Calculated properties

We ran DFT (r2SCAN) on the Mössbauer signal from 99Ru nuclei in Rb2KRuOF5 [#107] and found that its Ru Mössbauer shift δ (w.r.t. Ru metal) is -0.43 mm/s, its nuclear quadrupole coupling constant of ruthenium is 0.48 mm/s, its V_zz at the Ru nucleus is 6.26 ×10²¹ V/m² and its ruthenium electric field gradient (EFG) asymmetry parameter is 0.00.